First-principles data

Formula; Space group; Functional; Result
TlReCl4; #2; r²SCAN+rVV10; E_form -1.01 eV/atom
La2Ni4ZnAs3; #115; DFT-r2SCAN; electronic DOS at the Fermi energy 0.56 per eV per atom
FeSc2NpO8; #65; r²SCAN+U; E_form -2.87 eV/atom
Zr2Pt2AlSb; #122; DFT-r2SCAN; "n-type DOS effective mass 1.3 m_0; conduction-band effective DOS at 300 K 3.7e+19 cm^-3; energy difference between the first and second conduction bands 0.00 eV; m_h 2.0 m_0; valence band DOS mass 6.7 m_0; hole effective density of states (Nv) at 300 K 4.4e+20 cm^-3"